{"formula": "ordered HfSSe0.5Te0.5", "case": "free-standing 2D crystal, under an in-plane biaxial strain of +1.2%", "xc": "PBEsol", "mean distance to the nearest neighbour [Å]": 2.609, "height between the outermost atoms [Å]": 3.228, "shortest distance from S to its first shell of neighbours [Å]": 2.519, "longest distance from S to its first shell of neighbours [Å]": 2.542}
{"formula": "SnCdSe2", "case": "free-standing 2D crystal", "xc": "r2SCAN", "mean distance to the nearest neighbour [Å]": 2.629, "height between the outermost atoms [Å]": 3.374, "lattice constant a [Å]": 4.027, "lattice constant b [Å]": 11.20, "mean distance from the Cd site to its 3 nearest neighbours [Å]": 2.698}
{"formula": "Ni2PAsSe6", "sg": "Cm", "case": "-3.6% biaxial strain in the (001) plane, other dimensions held", "xc": "rev-vdW-DF2", "mean distance to the nearest neighbour [Å]": 2.334, "shortest distance from P to its first shell of neighbours [Å]": 2.238, "longest distance from P to its first shell of neighbours [Å]": 2.495}
{"formula": "HfZrSe3Te", "case": "sheet, +1% biaxial strain in its plane", "xc": "PBEsol", "mean distance to the nearest neighbour [Å]": 2.694, "height between the outermost atoms [Å]": 3.380, "shortest distance from Hf to its first shell of neighbours [Å]": 2.638, "longest distance from Hf to its first shell of neighbours [Å]": 2.891}
{"formula": "orthorhombic Ba2BiTaO6", "sg": "Pmm2, no. 25", "case": "at the lattice parameters of Pb2BiTaO6", "xc": "rev-vdW-DF2", "mean distance to the nearest neighbour [Å]": 2.122, "mean distance from the Ba site to its 6 nearest neighbours [Å]": 2.761}
{"formula": "O3-NaScO2", "case": "(0001) biaxial strain, ε∥ = +4.5%, ε⊥ = 0", "xc": "PBEsol", "mean distance to the nearest neighbour [Å]": 2.262, "shortest distance from Sc to its first shell of neighbours [Å]": 2.179, "longest distance from Sc to its first shell of neighbours [Å]": 2.179}
{"formula": "Pd2SeTe", "case": "sheet", "xc": "PBEsol", "mean distance to the nearest neighbour [Å]": 2.509, "height between the outermost atoms [Å]": 3.627, "lattice constant a [Å]": 4.010, "mean distance from the Pd site to its 7 nearest neighbours [Å]": 2.663}
{"formula": "monoclinic NbTi3O8", "sg": "C2/m, no. 12", "case": "(001) biaxial strain, ε∥ = +1.5%, ε⊥ = 0", "xc": "PBE", "mean distance to the nearest neighbour [Å]": 2.001, "shortest distance from Nb to its first shell of neighbours [Å]": 2.009, "longest distance from Nb to its first shell of neighbours [Å]": 2.041}